r²SCAN+rVV10 gives NaPt3In5Ga (P-3m1) a density of 9.17 g/cm³, an energy above competing phases of 58 meV/atom, a cohesive energy of 4.07 eV/atom and a states at Fermi level of 0.42 per eV per atom.
r2SCAN predicts that Co2PtGe4As2 (P2_1/c) has a density of 8.66 g/cm³, an energy above competing phases of 76 meV/atom, a cohesive energy of 4.21 eV/atom and a states at Fermi level of 0.22 per eV per atom.
r2SCAN gives Cu3PSe3S (Pmn21) a density of 5.21 g/cm³, an energy above competing phases of -2 meV/atom and a cohesive energy of 3.45 eV/atom.
r²SCAN+D4 predicts that Sb9Te4 (R-3m) has a density of 6.53 g/cm³, an energy above competing phases of 47 meV/atom and a states at Fermi level of 0.34 per eV per atom.
r²SCAN+rVV10 gives KBa3SbTe2 (Cc) a density of 4.87 g/cm³, an energy above competing phases of 22 meV/atom and a cohesive energy of 3.83 eV/atom.
r2SCAN predicts that the gallium aluminum oxide GaAlO3 (R3c) has a density of 5.32 g/cm³, an energy above competing phases of 15 meV/atom and a cohesive energy of 5.67 eV/atom.
r2SCAN gives KCa3Ni3Ru6P9 (Fmmm) a density of 5.33 g/cm³, an energy above competing phases of 27 meV/atom, a cohesive energy of 4.93 eV/atom and a states at Fermi level of 0.39 per eV per atom.
r2SCAN predicts that Cs2NaYH3F3 (R-3m) has a density of 3.62 g/cm³, an energy above competing phases of 54 meV/atom and a cohesive energy of 3.59 eV/atom.
r²SCAN+rVV10 predicts that Hf4Nb8InSi12Sb8Te4 (Cmmm) has a density of 7.61 g/cm³, an energy above competing phases of 38 meV/atom, a cohesive energy of 5.26 eV/atom and a states at Fermi level of 0.24 per eV per atom.
r2SCAN predicts that the calcium mercury molybdenum oxide CaHgMo2O8 (I-4) has a density of 5.97 g/cm³, an energy above competing phases of 16 meV/atom and a cohesive energy of 5.19 eV/atom.
r²SCAN+rVV10 gives Be3ZnGa4As4Te4 (P222_1) a density of 5.29 g/cm³, an energy above competing phases of 33 meV/atom and a cohesive energy of 3.40 eV/atom.
r2SCAN predicts that KMg6Hf11Cd3ZnB30 (P31m) has a density of 7.15 g/cm³, an energy above competing phases of 59 meV/atom, a cohesive energy of 5.90 eV/atom and a states at Fermi level of 0.12 per eV per atom.